Task: estimate the r²SCAN+rVV10 result for CF2 adsorbed on bare zinc-blende ZnS(110) (coverage 0.82 per nm², intact) (remark: a bond of the surface opens).
Answer: shortest C_ads–Zn_surf bond distance 2.05 angstrom, shortest C_ads–S_surf bond distance 1.88 angstrom and largest Δd(C-F) on adsorption 0.077 angstrom